crystal, symmetry, theory, result
WZn3N4, "Pmn21, orthorhombic", "the study of doping limits (r2SCAN, against HSE06's band edges)", "CBM energy minus n-type Fermi-level pinning energy 0.49 eV; E_pin(p-type) − E_VBM 0.93 eV; max(n-type doping limit below CBM, p-type doping limit above VBM) 0.93 eV"
BeCu2GeSe4, "I-42m, tetragonal", "the study of doping limits (r2SCAN, against HSE06's band edges)", CBM energy minus n-type Fermi-level pinning energy 0.40 eV; E_pin(p-type) − E_VBM -0.10 eV
RhAs2, "P21/c, monoclinic", "the study of doping limits (r2SCAN, against HSE06's band edges)", CBM energy minus n-type Fermi-level pinning energy -0.89 eV; E_pin(p-type) − E_VBM -0.95 eV
TlSbTe2, "R-3m, rhombohedral", "the study of doping limits (r2SCAN+rVV10, against HSE06's band edges)", CBM energy minus n-type Fermi-level pinning energy -0.01 eV; E_pin(p-type) − E_VBM -0.48 eV
Zn2MgP2, "P-3m1, trigonal", "the study of doping limits (r2SCAN, against HSE06's band edges)", "CBM energy minus n-type Fermi-level pinning energy 0.23 eV; E_pin(p-type) − E_VBM -0.38 eV; min(n-type doping limit below CBM, p-type doping limit above VBM) -0.38 eV"
Ti11Ba2O24, "P-1, triclinic", "the study of doping limits (r2SCAN, against HSE06's band edges)", CBM energy minus n-type Fermi-level pinning energy -0.14 eV
SnIn2CdAs4, "I-42m, tetragonal", "the study of doping limits (r2SCAN, against HSE06's band edges)", CBM energy minus n-type Fermi-level pinning energy -0.68 eV; E_pin(p-type) − E_VBM 0.20 eV
rock-salt SnTe, "Fm-3m, cubic", "the study of doping limits (r2SCAN+rVV10, against HSE06's band edges)", CBM energy minus n-type Fermi-level pinning energy 0.335 eV
SnMgTl2S4, "I-42m, tetragonal", "the study of doping limits (r2SCAN, against HSE06's band edges)", CBM energy minus n-type Fermi-level pinning energy 0.34 eV
GaHg2CuTe4, "I-4, tetragonal", "the study of doping limits (r2SCAN, against HSE06's band edges)", "CBM energy minus n-type Fermi-level pinning energy -0.11 eV; E_pin(p-type) − E_VBM -0.01 eV; min(n-type doping limit below CBM, p-type doping limit above VBM) -0.11 eV"
TaI2Cl2, Immm, "the study of doping limits (r2SCAN+rVV10, against HSE06's band edges)", CBM energy minus n-type Fermi-level pinning energy -0.19 eV
CsTmCdTe3, Cmcm, "the study of doping limits (r2SCAN, against HSE06's band edges)", CBM energy minus n-type Fermi-level pinning energy 0.50 eV; E_pin(p-type) − E_VBM -0.31 eV